With r²SCAN, we obtain for La3PdPtGe2 (space group C2/c) an average nearest-neighbor distance around Pd (CN = 5) of 2.755 Å and an average nearest-neighbor distance around Pt (CN = 5) of 2.742 Å.